At the r²SCAN level, BaFe₆Pt₂Sb₂₄Yb (R3̄, rhombohedral) shows a formation enthalpy of -0.2 eV atom⁻¹.
At the Boltzmann equation in PET-OMat, on a structure that the potential relaxed and DFT didn't level, AuCuDy₂Se₃Sr₂Te₃ (P2₁/m, monoclinic) (temperature: 300) shows a mean phonon thermal conductivity κ_ph at room temperature from the Peierls-Boltzmann equation with a learned interatomic potential of 0.44 W/m·K, a phonon thermal conductivity in the direction of highest conductivity at room temperature from Boltzmann transport calculations with an ML potential of 0.64 W/m·K, a phonon thermal conductivity κ_ph in the direction where it is lowest, from the Boltzmann equation with an ML potential at room temperature of 0.31 W/m·K, a κ_L,max/κ_L,min at room temperature (MLIP, BTE) of 2.06, an orientation-averaged phonon thermal conductivity at room temperature excluding phonon-isotope scattering (BTE with MLIP force constants) of 0.44 W/m·K and an average phonon linewidth as a percentage of frequency at room temperature from a BTE calculation with a machine learning potential (MLP) of 7.80 %.